DFT results

Calculations on Ir₆Hf₃TiY₂ [No. 71] with optB88-vdW (remark: doubtful: it includes the strain energy of another functional's geometry) yield a formation energy of -0.89 eV per atom. Calculations on ordered Cs₁.₅Li₁.₅As [No. 166] with DFT (r2SCAN) yield a formation energy of -0.63 eV per atom. With PET-MAD-S 1.6 (machine-learned potential), we obtain for Si4Ge3Sn [Amm2] a volume per atom of 22.8 Å^3/atom. With rev-vdW-DF2, we obtain for Au₃Lu₂Y [No. 123] (remark: doubtful) an optical constant k at λ = 589 nm of 2.374.